Calculated properties

G0W0@ωB97X-D3(BJ)//ωB97X-D3(BJ) predicts that gaseous TiCl4(SMe2) (name: tetrachloro(dimethyl sulfide)titanium) (remark: not checked against measurements) has a binding energy of occupied level 13 (counted from the highest, with levels of like energy grouped) of 20.6 eV, a binding energy of occupied level 14 (counted from the highest, with levels of like energy grouped) of 23.7 eV, a binding energy of occupied level 15 (counted from the highest, with levels of like energy grouped) of 24.4 eV, a binding energy of occupied level 16 (counted from the highest, with levels of like energy grouped) of 24.9 eV and a binding energy of occupied level 17 (counted from the highest, with levels of like energy grouped) of 26.1 eV. G0W0@ωB97X-D3(BJ)//ωB97X-D3(BJ) gives gaseous Al(NMe3) (name: (trimethylamine)aluminium) (remark: not checked against measurements) a binding energy of occupied level 13 (counted from the highest, with levels of like energy grouped) of 29.7 eV. G0W0@ωB97X-D3(BJ)//ωB97X-D3(BJ) gives gaseous InMe(NiPr2) (name: (diisopropylamido)(methyl)indium) (remark: not checked against measurements) a binding energy of occupied level 13 (counted from the highest, with levels of like energy grouped) of 14.1 eV, a binding energy of occupied level 14 (counted from the highest, with levels of like energy grouped) of 14.5 eV, a binding energy of occupied level 15 (counted from the highest, with levels of like energy grouped) of 14.8 eV, a binding energy of occupied level 16 (counted from the highest, with levels of like energy grouped) of 15.6 eV, a binding energy of occupied level 17 (counted from the highest, with levels of like energy grouped) of 16.0 eV and a binding energy of occupied level 18 (counted from the highest, with levels of like energy grouped) of 18.2 eV. G0W0@ωB97X-D3(BJ)//ωB97X-D3(BJ) gives gaseous RhCp(N2) (name: (cyclopentadienyl)(dinitrogen)rhodium) (remark: not checked against measurements; a ground state's spin is unsure) a binding energy of occupied level 13 (counted from the highest, with levels of like energy grouped) of 13.8 eV, a binding energy of occupied level 14 (counted from the highest, with levels of like energy grouped) of 15.9 eV, a binding energy of occupied level 15 (counted from the highest, with levels of like energy grouped) of 16.4 eV, a binding energy of occupied level 16 (counted from the highest, with levels of like energy grouped) of 17.5 eV, a binding energy of occupied level 17 (counted from the highest, with levels of like energy grouped) of 17.9 eV and a binding energy of occupied level 18 (counted from the highest, with levels of like energy grouped) of 19.7 eV. G0W0@ωB97X-D3(BJ)//ωB97X-D3(BJ) gives gaseous SiF2(OSiMe3) (name: difluoro(trimethylsiloxo)silicon) (remark: not checked against measurements) a binding energy of occupied level 13 (counted from the highest, with levels of like energy grouped) of 15.8 eV, a binding energy of occupied level 14 (counted from the highest, with levels of like energy grouped) of 16.3 eV, a binding energy of occupied level 15 (counted from the highest, with levels of like energy grouped) of 16.7 eV, a binding energy of occupied level 16 (counted from the highest, with levels of like energy grouped) of 17.5 eV, a binding energy of occupied level 17 (counted from the highest, with levels of like energy grouped) of 18.0 eV and a binding energy of occupied level 18 (counted from the highest, with levels of like energy grouped) of 19.4 eV. G0W0@ωB97X-D3(BJ)//ωB97X-D3(BJ) gives gaseous Ni(CO)2(N2) (name: dicarbonyl(dinitrogen)nickel) (remark: not checked against measurements) a binding energy of occupied level 13 (counted from the highest, with levels of like energy grouped) of 34.8 eV and a binding energy of occupied level 14 (counted from the highest, with levels of like energy grouped) of 35.1 eV. G0W0@ωB97X-D3(BJ)//ωB97X-D3(BJ) gives gaseous Rh(hfac)(cod) (name: (1,5-cyclooctadiene)(hexafluoroacetylacetonato)rhodium) (remark: not checked against measurements) a binding energy of occupied level 13 (counted from the highest, with levels of like energy grouped) of 13.2 eV, a binding energy of occupied level 14 (counted from the highest, with levels of like energy grouped) of 13.8 eV, a binding energy of occupied level 15 (counted from the highest, with levels of like energy grouped) of 14.3 eV, a binding energy of occupied level 16 (counted from the highest, with levels of like energy grouped) of 14.5 eV, a binding energy of occupied level 17 (counted from the highest, with levels of like energy grouped) of 14.7 eV and a binding energy of occupied level 18 (counted from the highest, with levels of like energy grouped) of 14.8 eV. G0W0@ωB97X-D3(BJ)//ωB97X-D3(BJ) gives gaseous V(NtBu)F3 (name: (tert-butylimido)trifluorovanadium) (remark: not checked against measurements) a binding energy of occupied level 13 (counted from the highest, with levels of like energy grouped) of 18.7 eV, a binding energy of occupied level 14 (counted from the highest, with levels of like energy grouped) of 23.1 eV, a binding energy of occupied level 15 (counted from the highest, with levels of like energy grouped) of 23.9 eV, a binding energy of occupied level 16 (counted from the highest, with levels of like energy grouped) of 27.8 eV and a binding energy of occupied level 17 (counted from the highest, with levels of like energy grouped) of 35.5 eV. G0W0@ωB97X-D3(BJ)//ωB97X-D3(BJ) gives gaseous Cu(NMe2)2 (name: bis(dimethylamido)copper) (remark: not checked against measurements) a binding energy of occupied level 13 (counted from the highest, with levels of like energy grouped) of 12.9 eV, a binding energy of occupied level 14 (counted from the highest, with levels of like energy grouped) of 12.9 eV, a binding energy of occupied level 15 (counted from the highest, with levels of like energy grouped) of 13.5 eV, a binding energy of occupied level 16 (counted from the highest, with levels of like energy grouped) of 14.8 eV, a binding energy of occupied level 17 (counted from the highest, with levels of like energy grouped) of 14.9 eV and a binding energy of occupied level 18 (counted from the highest, with levels of like energy grouped) of 15.1 eV. G0W0@ωB97X-D3(BJ)//ωB97X-D3(BJ) predicts that gaseous RhS2 (name: rhodium disulfide) (remark: not checked against measurements; a ground state's spin is unsure; a species has a lower, rearranged form) has a binding energy of occupied level 13 (counted from the highest, with levels of like energy grouped) of 12.5 eV, a binding energy of occupied level 14 (counted from the highest, with levels of like energy grouped) of 13.1 eV, a binding energy of occupied level 15 (counted from the highest, with levels of like energy grouped) of 13.4 eV, a binding energy of occupied level 16 (counted from the highest, with levels of like energy grouped) of 20.5 eV, a binding energy of occupied level 17 (counted from the highest, with levels of like energy grouped) of 20.8 eV and a binding energy of occupied level 18 (counted from the highest, with levels of like energy grouped) of 21.6 eV. G0W0@ωB97X-D3(BJ)//ωB97X-D3(BJ) gives gaseous GeH2(tBu) (name: (tert-butyl)dihydridogermanium) (remark: not checked against measurements) a binding energy of occupied level 13 (counted from the highest, with levels of like energy grouped) of 18.6 eV, a binding energy of occupied level 14 (counted from the highest, with levels of like energy grouped) of 18.9 eV, a binding energy of occupied level 15 (counted from the highest, with levels of like energy grouped) of 22.4 eV and a binding energy of occupied level 16 (counted from the highest, with levels of like energy grouped) of 25.4 eV. G0W0@ωB97X-D3(BJ)//ωB97X-D3(BJ) predicts that gaseous Rh(CO)(CNMe) (name: carbonyl(methyl isocyanide)rhodium) (remark: not checked against measurements) has a binding energy of occupied level 13 (counted from the highest, with levels of like energy grouped) of 18.3 eV, a binding energy of occupied level 14 (counted from the highest, with levels of like energy grouped) of 19.1 eV, a binding energy of occupied level 15 (counted from the highest, with levels of like energy grouped) of 25.5 eV, a binding energy of occupied level 16 (counted from the highest, with levels of like energy grouped) of 30.4 eV and a binding energy of occupied level 17 (counted from the highest, with levels of like energy grouped) of 34.3 eV. G0W0@ωB97X-D3(BJ)//ωB97X-D3(BJ) gives gaseous Ir(CO)(NH3) (name: ammine(carbonyl)iridium) (remark: not checked against measurements) a binding energy of occupied level 13 (counted from the highest, with levels of like energy grouped) of 33.2 eV. G0W0@ωB97X-D3(BJ)//ωB97X-D3(BJ) gives gaseous AlH(SiMe3) (name: hydrido(trimethylsilyl)aluminium) (remark: not checked against measurements) a binding energy of occupied level 13 (counted from the highest, with levels of like energy grouped) of 22.9 eV. G0W0@ωB97X-D3(BJ)//ωB97X-D3(BJ) predicts that gaseous Ir(Me-amd) (name: (N,N'-dimethylacetamidinato)iridium) (remark: not checked against measurements) has a binding energy of occupied level 13 (counted from the highest, with levels of like energy grouped) of 16.5 eV, a binding energy of occupied level 14 (counted from the highest, with levels of like energy grouped) of 17.6 eV, a binding energy of occupied level 15 (counted from the highest, with levels of like energy grouped) of 21.2 eV, a binding energy of occupied level 16 (counted from the highest, with levels of like energy grouped) of 23.2 eV, a binding energy of occupied level 17 (counted from the highest, with levels of like energy grouped) of 24.0 eV and a binding energy of occupied level 18 (counted from the highest, with levels of like energy grouped) of 26.7 eV. G0W0@ωB97X-D3(BJ)//ωB97X-D3(BJ) gives gaseous MoCl(NCMe)2 (name: bis(acetonitrile)chloromolybdenum) (remark: not checked against measurements) a binding energy of occupied level 13 (counted from the highest, with levels of like energy grouped) of 14.3 eV, a binding energy of occupied level 14 (counted from the highest, with levels of like energy grouped) of 15.5 eV, a binding energy of occupied level 15 (counted from the highest, with levels of like energy grouped) of 15.7 eV, a binding energy of occupied level 16 (counted from the highest, with levels of like energy grouped) of 17.3 eV, a binding energy of occupied level 17 (counted from the highest, with levels of like energy grouped) of 24.1 eV and a binding energy of occupied level 18 (counted from the highest, with levels of like energy grouped) of 24.2 eV. G0W0@ωB97X-D3(BJ)//ωB97X-D3(BJ) predicts that gaseous RuBr(CO)3 (name: bromotricarbonylruthenium) (remark: not checked against measurements) has a binding energy of occupied level 13 (counted from the highest, with levels of like energy grouped) of 17.1 eV, a binding energy of occupied level 14 (counted from the highest, with levels of like energy grouped) of 17.3 eV, a binding energy of occupied level 15 (counted from the highest, with levels of like energy grouped) of 19.4 eV, a binding energy of occupied level 16 (counted from the highest, with levels of like energy grouped) of 19.8 eV, a binding energy of occupied level 17 (counted from the highest, with levels of like energy grouped) of 20.1 eV and a binding energy of occupied level 18 (counted from the highest, with levels of like energy grouped) of 22.6 eV. G0W0@ωB97X-D3(BJ)//ωB97X-D3(BJ) gives gaseous Ir(allyl)(CO) (name: (allyl)(carbonyl)iridium) (remark: not checked against measurements) a binding energy of occupied level 13 (counted from the highest, with levels of like energy grouped) of 18.4 eV, a binding energy of occupied level 14 (counted from the highest, with levels of like energy grouped) of 19.1 eV, a binding energy of occupied level 15 (counted from the highest, with levels of like energy grouped) of 22.1 eV, a binding energy of occupied level 16 (counted from the highest, with levels of like energy grouped) of 25.7 eV and a binding energy of occupied level 17 (counted from the highest, with levels of like energy grouped) of 33.9 eV. G0W0@ωB97X-D3(BJ)//ωB97X-D3(BJ) predicts that gaseous IrCp(C4H6) (name: (butadiene)(cyclopentadienyl)iridium) (remark: not checked against measurements) has a binding energy of occupied level 13 (counted from the highest, with levels of like energy grouped) of 14.2 eV, a binding energy of occupied level 14 (counted from the highest, with levels of like energy grouped) of 14.9 eV, a binding energy of occupied level 15 (counted from the highest, with levels of like energy grouped) of 16.6 eV, a binding energy of occupied level 16 (counted from the highest, with levels of like energy grouped) of 17.4 eV, a binding energy of occupied level 17 (counted from the highest, with levels of like energy grouped) of 17.8 eV and a binding energy of occupied level 18 (counted from the highest, with levels of like energy grouped) of 18.2 eV. G0W0@ωB97X-D3(BJ)//ωB97X-D3(BJ) predicts that gaseous W(O)Et4 (name: tetraethyloxotungsten) (remark: not checked against measurements) has a binding energy of occupied level 13 (counted from the highest, with levels of like energy grouped) of 13.2 eV, a binding energy of occupied level 14 (counted from the highest, with levels of like energy grouped) of 13.3 eV, a binding energy of occupied level 15 (counted from the highest, with levels of like energy grouped) of 14.4 eV, a binding energy of occupied level 16 (counted from the highest, with levels of like energy grouped) of 14.8 eV, a binding energy of occupied level 17 (counted from the highest, with levels of like energy grouped) of 15.3 eV and a binding energy of occupied level 18 (counted from the highest, with levels of like energy grouped) of 15.8 eV. G0W0@ωB97X-D3(BJ)//ωB97X-D3(BJ) gives gaseous SiFClBr (name: bromochlorofluorosilyl radical) (remark: not checked against measurements) a binding energy of occupied level 13 (counted from the highest, with levels of like energy grouped) of 26.2 eV and a binding energy of occupied level 14 (counted from the highest, with levels of like energy grouped) of 37.8 eV. G0W0@ωB97X-D3(BJ)//ωB97X-D3(BJ) gives gaseous OsF3 (name: osmium trifluoride) (remark: not checked against measurements) a binding energy of occupied level 13 (counted from the highest, with levels of like energy grouped) of 17.3 eV, a binding energy of occupied level 14 (counted from the highest, with levels of like energy grouped) of 17.9 eV, a binding energy of occupied level 15 (counted from the highest, with levels of like energy grouped) of 18.5 eV, a binding energy of occupied level 16 (counted from the highest, with levels of like energy grouped) of 36.8 eV and a binding energy of occupied level 17 (counted from the highest, with levels of like energy grouped) of 37.5 eV. G0W0@ωB97X-D3(BJ)//ωB97X-D3(BJ) predicts that gaseous Hf(NMe2)2(NEtMe) (name: bis(dimethylamido)(ethylmethylamido)hafnium) (remark: not checked against measurements) has a binding energy of occupied level 13 (counted from the highest, with levels of like energy grouped) of 15.6 eV, a binding energy of occupied level 14 (counted from the highest, with levels of like energy grouped) of 16.2 eV, a binding energy of occupied level 15 (counted from the highest, with levels of like energy grouped) of 19.1 eV, a binding energy of occupied level 16 (counted from the highest, with levels of like energy grouped) of 19.7 eV, a binding energy of occupied level 17 (counted from the highest, with levels of like energy grouped) of 21.5 eV and a binding energy of occupied level 18 (counted from the highest, with levels of like energy grouped) of 22.7 eV. G0W0@ωB97X-D3(BJ)//ωB97X-D3(BJ) predicts that gaseous NiMe2(tmeda) (name: dimethyl(tetramethylethylenediamine)nickel) (remark: not checked against measurements) has a binding energy of occupied level 13 (counted from the highest, with levels of like energy grouped) of 13.4 eV, a binding energy of occupied level 14 (counted from the highest, with levels of like energy grouped) of 13.7 eV, a binding energy of occupied level 15 (counted from the highest, with levels of like energy grouped) of 14.0 eV, a binding energy of occupied level 16 (counted from the highest, with levels of like energy grouped) of 14.5 eV, a binding energy of occupied level 17 (counted from the highest, with levels of like energy grouped) of 14.8 eV and a binding energy of occupied level 18 (counted from the highest, with levels of like energy grouped) of 15.6 eV. G0W0@ωB97X-D3(BJ)//ωB97X-D3(BJ) predicts that gaseous WF4(OH) (name: tetrafluoro(hydroxo)tungsten) (remark: not checked against measurements) has a binding energy of occupied level 13 (counted from the highest, with levels of like energy grouped) of 17.7 eV, a binding energy of occupied level 14 (counted from the highest, with levels of like energy grouped) of 18.5 eV, a binding energy of occupied level 15 (counted from the highest, with levels of like energy grouped) of 18.8 eV, a binding energy of occupied level 16 (counted from the highest, with levels of like energy grouped) of 32.4 eV, a binding energy of occupied level 17 (counted from the highest, with levels of like energy grouped) of 36.1 eV and a binding energy of occupied level 18 (counted from the highest, with levels of like energy grouped) of 37.0 eV. G0W0@ωB97X-D3(BJ)//ωB97X-D3(BJ) gives gaseous AsH(NMe2) (name: (dimethylamido)hydridoarsenic) (remark: not checked against measurements) a binding energy of occupied level 13 (counted from the highest, with levels of like energy grouped) of 18.9 eV, a binding energy of occupied level 14 (counted from the highest, with levels of like energy grouped) of 21.2 eV, a binding energy of occupied level 15 (counted from the highest, with levels of like energy grouped) of 21.3 eV, a binding energy of occupied level 16 (counted from the highest, with levels of like energy grouped) of 23.3 eV and a binding energy of occupied level 17 (counted from the highest, with levels of like energy grouped) of 28.1 eV.